{"formula": "Pt3Ni", "sg": "P4/mmm", "xc": "r2SCAN", "log moment slope with log volume": 0.61, "hydrostatic bulk modulus [GPa]": 252}